Calculated properties

transition-state theory on rev-vdW-DF2//r2SCAN+rVV10 predicts that the reaction Ru(tmm)(CO)3 → Ru(tmm)(CO)2* + CO* (Ru(tmm)(CO)3 = tricarbonyl(trimethylenemethane)ruthenium) at a full inhibitor layer of 1-octanethiol (bound by OctSH → C8H17S* + ½ H2; 6.1 per nm²) on clean Cu(111) (1.48 nm² cell, gas at 10 Pa) (remark: not checked against measurements; a surface atom is drawn up, over an unknown barrier; an inhibitor lifts off the surface, over an unknown barrier; from a constrained structure, not a true saddle; includes a rearrangement of the surface; the inhibitors move aside, over an unknown barrier; with estimated vibrations) has a log10 of the surface reaction rate constant relative to the adsorbed state, k in s⁻¹, T = 250 °C of -37.7 and a log10 of the reactive uptake coefficient at 250 °C of -53.6.
transition-state theory on rev-vdW-DF2//r2SCAN+rVV10 gives the reaction [C2H5O]* + Mo(CO)6 → [C2H5O]Mo(CO)5* + CO at a full inhibitor layer of ethanol (bound by EtOH → C2H5O* + ½ H2; 6.7 per nm²) on bare TiN(100) (1.78 nm² cell, gas at 10 Pa) (remark: not checked against measurements; from a constrained structure, not a true saddle; its electronic state is in doubt; with estimated vibrations) a log10 of the surface reaction rate constant relative to the adsorbed state, k in s⁻¹, T = 250 °C of -32.0.
transition-state theory on rev-vdW-DF2//r2SCAN+rVV10 predicts that the reaction HfCp2Me2 → Hf(C5H5)Me2* + C5H5* (HfCp2Me2 = bis(cyclopentadienyl)dimethylhafnium) at a full inhibitor layer of butanethiol (bound by BuSH → C4H9S* + ½ H2; 5.7 per nm²) on clean Ru(0001) (1.57 nm² cell, gas at 10 Pa) (remark: not checked against measurements; a surface atom is drawn up, over an unknown barrier; from a constrained structure, not a true saddle; with estimated vibrations) has a log10 of the surface reaction rate constant relative to the adsorbed state, k in s⁻¹, T = 250 °C of -53.1.
transition-state theory on optB88-vdW//r2SCAN+rVV10 predicts that the reaction HfCl4 → HfCl3* + Cl* at a full inhibitor layer of benzoic acid (bound by PhCOOH → C7H5O2* + ½ H2; 2.0 per nm²), less one molecule per cell, on clean W(110) (1.48 nm² cell, gas at 10 Pa) (remark: not checked against measurements; with estimated vibrations) has a log10 of the surface reaction rate constant relative to the adsorbed state, k in s⁻¹, T = 250 °C of 8.6.
transition-state theory on HSE06-D3(BJ)//r2SCAN+rVV10 gives the reaction MoO2Cl* + H2 → MoHOCl(OH)* on wurtzite CoO(0001) with 5.7 bridging OH per nm² (a model of cobalt's native oxide), carrying the product of MoO2Cl2 → MoO2Cl* + Cl* (1.40 nm² cell, gas at 10 Pa) (remark: not checked against measurements; other bonds change too; with estimated vibrations) a log10 of the surface reaction rate constant relative to the adsorbed state, k in s⁻¹, T = 250 °C of -6.6.
transition-state theory on rev-vdW-DF2//r2SCAN+rVV10 predicts that the reaction O-H* + HfCpCl3 → O-HfCl3* + CpH (HfCpCl3 = trichloro(cyclopentadienyl)hafnium) at a full inhibitor layer of butanethiol (bound by BuSH + OH* → C4H9S* + H2O; 3.3 per nm²) on a-HfO2 with a surface OH coverage of 6.7 per nm² (1.19 nm² cell, gas at 10 Pa) (remark: not checked against measurements; an unconfirmed saddle; one patch of a glass that a learned potential made; with estimated vibrations) has a log10 of the surface reaction rate constant relative to the adsorbed state, k in s⁻¹, T = 250 °C of -7.0.
transition-state theory on optB88-vdW//r2SCAN+rVV10 predicts that the reaction MoOCl3* + H2 → MoHCl3(OH)* on disordered RuO2 layer on Ru(0001), with 3.8 OH per nm² (a model of ruthenium's native oxide), carrying the product of O-H* + MoOCl4 → O-MoOCl3* + HCl (1.57 nm² cell, gas at 10 Pa) (remark: not checked against measurements; its electronic state is in doubt; one patch of a glass that a learned potential made; with estimated vibrations) has a log10 of the surface reaction rate constant relative to the adsorbed state, k in s⁻¹, T = 250 °C of -1.1.
transition-state theory on ωB97M-V//r2SCAN+rVV10 gives the reaction O-[C3H9Si]* + Co(iPr-amd)2 → O-Co(iPr-amd)* + [C3H9Si]iPr-amd (Co(iPr-amd)2 = bis(N,N'-diisopropylacetamidinato)cobalt) at a full inhibitor layer of (dimethylamino)trimethylsilane (bound by SiMe3(NMe2) + H* → SiC3H9* + C2H7N; 0.7 per nm²) on methylated amorphous SiO2 as a model for SiOCH, with 2.8 Si–CH3 nm⁻² and 1.4 OH nm⁻² (1.45 nm² cell, gas at 10 Pa) (remark: not checked against measurements; one patch of a glass that a learned potential made; the slab may have a lower form; with estimated vibrations) a log10 of the surface reaction rate constant relative to the adsorbed state, k in s⁻¹, T = 250 °C of -8.6.